aqueous [RuO(OH)4], distorted square pyramidal, singlet by B3LYP-D4/C-PCM with no outer waters -> Ru–oxo bond length 1.636 Å, r(Ru-OH) 1.893 Å